compound & symmetry & theory & remark & result & measured \\
\hline
HfZrTiS3Se3 & No. 146 & HSE06+D3 & - & mass density 5.191 g/cm^3; mean NN distance 2.500 Å; unit cell dimension a 6.268 Å; cell length c 18.35 Å; average distance between Zr and its 6 nearest neighbours 2.607 Å; average distance between Hf and its 6 nearest neighbours 2.585 Å & - \\
HfGaAlTl & F222 & DFT (r2SCAN) & - & mass density 10.53 g/cm^3; mean NN distance 2.816 Å; average distance between Al and its 12 nearest neighbours 3.009 Å; average distance between Tl and its 12 nearest neighbours 3.009 Å & - \\
BaAg2GeSe3S & Cm & DFT (r2SCAN) & - & mass density 5.528 g/cm^3; mean NN distance 2.508 Å; unit cell dimension a 8.356 Å; b-axis length 10.04 Å; cell length c 6.469 Å; conventional unit cell angle β 129.7 deg & - \\
CdZn4SeS3Te & C2 & DFT (r2SCAN) & - & mass density 4.902 g/cm^3; mean NN distance 2.413 Å; unit cell dimension a 5.675 Å; b-axis length 28.48 Å; cell length c 5.673 Å; conventional unit cell angle β 90.52 deg & - \\
PtPdBa$_{2}$S$_{12}$ & P$\bar{1}$ & hybrid DFT (HSE06) & - & mass density 3.312 g/cm^3; mean NN distance 2.216 Å; unit cell dimension a 7.649 Å; b-axis length 8.006 Å; cell length c 8.688 Å; average distance between Pt and its 4 nearest neighbours 2.340 Å & - \\
Ga$_{6}$InP$_{2}$N$_{2}$Sb$_{3}$ & Cm & DFT (r2SCAN) & - & mass density 5.585 g/cm^3; mean NN distance 2.225 Å; unit cell dimension a 13.14 Å; b-axis length 3.869 Å; cell length c 11.59 Å; conventional unit cell angle β 94.40 deg & - \\
Pt$_{5}$V$_{3}$ & Amm2 & DFT (r2SCAN) & - & mass density 16.30 g/cm^3; mean NN distance 2.675 Å; unit cell dimension a 4.423 Å; b-axis length 5.438 Å; cell length c 9.555 Å; average distance between Pt and its 12 nearest neighbours 2.732 Å & - \\
MnRu5 & P2/m & DFT-PBEsol & - & mass density 11.90 g/cm^3; mean NN distance 2.609 Å; unit cell dimension a 4.569 Å; b-axis length 2.648 Å; cell length c 6.460 Å; conventional unit cell angle β 90.17 deg & - \\
Bi2MoO6 & Aea2 & DFT (r2SCAN) & - & mass density 8.001 g/cm^3; mean NN distance 1.974 Å; unit cell dimension a 5.566 Å; b-axis length 16.32 Å; cell length c 5.573 Å; average distance between Mo and its 4 nearest neighbours 1.811 Å & Bi2MoO6 (γ, koechlinite, Pca21): density = 8.26 g/cm³ (pycnometry) \\
La$_{3}$Si$_{2}$CO$_{9}$F$_{3}$ & Amm2 & DFT (r2SCAN) & - & mass density 4.803 g/cm^3; mean NN distance 1.773 Å; unit cell dimension a 5.514 Å; b-axis length 13.15 Å; cell length c 6.541 Å; average distance between C and its 3 nearest neighbours 1.296 Å & - \\
Al$_{5}$Ru$_{2}$Co$_{2}$Pt & C2/m & DFT (r2SCAN) & - & mass density 7.639 g/cm^3; mean NN distance 2.459 Å; unit cell dimension a 12.07 Å; b-axis length 4.016 Å; cell length c 6.981 Å; conventional unit cell angle β 123.4 deg & - \\
Pb$_{8}$AuAg$_{3}$Ca$_{4}$ & I$\bar{4}$2m & DFT (r2SCAN) & - & mass density 9.149 g/cm^3; mean NN distance 3.108 Å; unit cell dimension a 6.636 Å; cell length c 19.27 Å; average distance between Ag and its 12 nearest neighbours 3.172 Å; average distance between Au and its 12 nearest neighbours 3.161 Å & - \\
In$_{2}$Sc$_{2}$TeSe$_{3}$ & R3m & DFT (r2SCAN) & - & mass density 5.189 g/cm^3; mean NN distance 2.846 Å; unit cell dimension a 7.924 Å; cell length c 24.15 Å; average distance between Te and its 3 nearest neighbours 2.958 Å; average distance between Se and its 3 nearest neighbours 2.722 Å & - \\
Pb$_{2}$Li$_{2}$S$_{3}$ & C2/m & hybrid DFT (HSE06) & - & mass density 5.359 g/cm^3; mean NN distance 2.495 Å; unit cell dimension a 13.44 Å; b-axis length 4.161 Å; cell length c 6.597 Å; conventional unit cell angle β 118.2 deg & - \\
V$_{2}$GaInO$_{8}$ & P2 & hybrid DFT (HSE06) & - & mass density 5.565 g/cm^3; mean NN distance 1.807 Å; average distance between In and its 6 nearest neighbours 2.151 Å; average distance between Ga and its 6 nearest neighbours 2.037 Å & - \\
SnZrSe$_{3}$Te & Cc & rev-vdW-DF2 & - & mass density 5.610 g/cm^3; mean NN distance 2.701 Å; unit cell dimension a 13.39 Å; b-axis length 7.905 Å; cell length c 6.714 Å; conventional unit cell angle β 106.8 deg & - \\
IrMo$_{3}$Zr$_{2}$ & P6$_{3}$/mmc & DFT (r2SCAN) & - & mass density 10.31 g/cm^3; mean NN distance 2.748 Å; unit cell dimension a 5.215 Å; cell length c 9.058 Å; average distance between Mo and its 6 nearest neighbours 2.651 Å & - \\
TlIr$_{2}$U$_{2}$ & P4/mbm & DFT-PBEsol & - & mass density 17.48 g/cm^3; mean NN distance 2.816 Å; unit cell dimension a 7.706 Å; cell length c 3.407 Å; average distance between Tl and its 14 nearest neighbours 3.254 Å & - \\
Zn$_{4}$TeSe$_{3}$ & I4mm & r2SCAN+rVV10 & - & mass density 5.458 g/cm^3; mean NN distance 2.526 Å; unit cell dimension a 5.802 Å; cell length c 11.32 Å; average distance between Te and its 4 nearest neighbours 2.671 Å; average distance between Se and its 4 nearest neighbours 2.511 Å & - \\
Ti4Ta3VN4 & I4mm & DFT (r2SCAN) & - & mass density 9.387 g/cm^3; mean NN distance 2.077 Å; unit cell dimension a 4.168 Å; cell length c 17.13 Å; mean nearest-neighbour distance of V 1.980 Å; mean nearest-neighbour distance of Ta 2.123 Å & - \\
Sn$_{8}$Rh$_{4}$LaCa$_{3}$ & Cm & DFT (r2SCAN) & - & mass density 7.434 g/cm^3; mean NN distance 2.810 Å; unit cell dimension a 8.773 Å; b-axis length 14.96 Å; cell length c 5.934 Å; conventional unit cell angle β 111.7 deg & - \\
Au$_{2}$PdNi$_{3}$Ta$_{2}$ & C222 & DFT (r2SCAN) & - & mass density 15.06 g/cm^3; mean NN distance 2.688 Å; unit cell dimension a 5.535 Å; b-axis length 7.443 Å; cell length c 5.559 Å; average distance between Pd and its 12 nearest neighbours 2.739 Å & - \\
LuSb5TeO12 & P1 & HSE06+D3 & - & mass density 6.427 g/cm^3; mean NN distance 1.965 Å; unit cell dimension a 6.484 Å; b-axis length 6.897 Å; cell length c 6.993 Å; average distance between Sb and its 3 nearest neighbours 2.015 Å & - \\
Cu$_{7}$Pt$_{2}$Co$_{3}$ & P2/m & DFT (r2SCAN) & - & mass density 11.54 g/cm^3; mean NN distance 2.502 Å; unit cell dimension a 5.180 Å; b-axis length 3.681 Å; cell length c 7.946 Å; conventional unit cell angle β 106.0 deg & - \\
Co$_{4}$Nb$_{2}$V$_{5}$Hf & I4/mmm & DFT-PBEsol & - & mass density 8.761 g/cm^3; mean NN distance 2.549 Å; unit cell dimension a 4.238 Å; cell length c 18.04 Å; average distance between V and its 14 nearest neighbours 2.769 Å; average distance between Hf and its 14 nearest neighbours 2.782 Å & - \\
Bi$_{2}$Fr$_{9}$Sb & Immm & hybrid DFT (HSE06) & - & mass density 6.426 g/cm^3; mean NN distance 4.103 Å; unit cell dimension a 6.765 Å; b-axis length 9.581 Å; cell length c 20.31 Å; average distance between Bi and its 8 nearest neighbours 4.176 Å & - \\
Mn8FeCoPt6 & Fmmm & DFT-PBEsol & not the ground state & mass density 13.12 g/cm^3; mean NN distance 2.571 Å; unit cell dimension a 6.474 Å; b-axis length 8.233 Å; cell length c 16.39 Å; average distance between Fe and its 14 nearest neighbours 2.756 Å & - \\
Zn$_{2}$AuPd$_{5}$Ca$_{8}$ & Fmm2 & DFT (r2SCAN) & - & mass density 5.037 g/cm^3; mean NN distance 2.847 Å; unit cell dimension a 8.141 Å; b-axis length 8.772 Å; cell length c 21.80 Å; average distance between Au and its 2 nearest neighbours 2.781 Å & - \\
Ru4Pd4Sb3As & P-43m & DFT (r2SCAN) & - & mass density 9.856 g/cm^3; mean NN distance 2.528 Å; unit cell dimension a 5.981 Å; average distance between Sb and its 8 nearest neighbours 2.618 Å; average distance between As and its 8 nearest neighbours 2.509 Å & - \\
Cu$_{2}$Pd$_{5}$NiMg$_{8}$ & P2/m & DFT (r2SCAN) & - & mass density 6.154 g/cm^3; mean NN distance 2.694 Å; unit cell dimension a 7.675 Å; b-axis length 4.431 Å; cell length c 7.676 Å; conventional unit cell angle β 109.4 deg & - \\
Cu$_{2}$PdAg$_{5}$Fe & Fmm2 & DFT-PBEsol & - & mass density 10.35 g/cm^3; mean NN distance 2.632 Å; unit cell dimension a 3.922 Å; b-axis length 11.92 Å; cell length c 11.37 Å; average distance between Pd and its 12 nearest neighbours 2.766 Å & - \\
SnCuO$_{2}$ & P4mm & r2SCAN+D3(BJ) & - & mass density 5.596 g/cm^3; mean NN distance 2.003 Å; average distance between Sn and its 4 nearest neighbours 2.230 Å; average distance between Cu and its 4 nearest neighbours 1.927 Å & - \\